[PET-OMat-S (machine-learned potential)] Ge3Si5 (Cmm2): E_form = 0.0 eV/atom